| Formula | Method | Remark | Result |
|---|---|---|---|
| amorphous Zr75Ni25 (at.%) | r2SCAN | a learned potential made the glass | harmonic heat capacity (100 K) 0.216 J/(g K); harmonic heat capacity (150 K) 0.257 J/(g K); harmonic heat capacity (200 K) 0.274 J/(g K); harmonic heat capacity (250 K) 0.283 J/(g K); harmonic heat capacity (300 K) 0.288 J/(g K); harmonic heat capacity (400 K) 0.293 J/(g K) |
| amorphous Si30Te50S20 (at.%) | r²SCAN+rVV10 | a learned potential made the glass | harmonic heat capacity (500 K) 0.304 J/(g K); harmonic heat capacity (600 K) 0.308 J/(g K) |
| amorphous (SiO2)0.656(GeO2)0.318(P2O5)0.026 | r²SCAN+rVV10 | a learned potential made the glass; the cells have voids | harmonic heat capacity (500 K) 0.812 J/(g K); harmonic heat capacity (600 K) 0.862 J/(g K) |
| amorphous Ag20Si23S57 | r²SCAN+rVV10 | a learned potential made the glass | harmonic heat capacity (100 K) 0.270 J/(g K); harmonic heat capacity (150 K) 0.349 J/(g K); harmonic heat capacity (200 K) 0.402 J/(g K); harmonic heat capacity (250 K) 0.438 J/(g K); harmonic heat capacity (300 K) 0.463 J/(g K); harmonic heat capacity (400 K) 0.492 J/(g K) |
| amorphous Mo72Al28 | r2SCAN | a learned potential made the glass; some cells are partly ordered | harmonic heat capacity (100 K) 0.177 J/(g K); harmonic heat capacity (150 K) 0.237 J/(g K); harmonic heat capacity (200 K) 0.269 J/(g K); harmonic heat capacity (250 K) 0.287 J/(g K); harmonic heat capacity (300 K) 0.297 J/(g K); harmonic heat capacity (400 K) 0.309 J/(g K) |
| amorphous Ge10Sb29Se61 | r²SCAN+rVV10 | a learned potential made the glass | harmonic heat capacity (500 K) 0.271 J/(g K); harmonic heat capacity (600 K) 0.272 J/(g K) |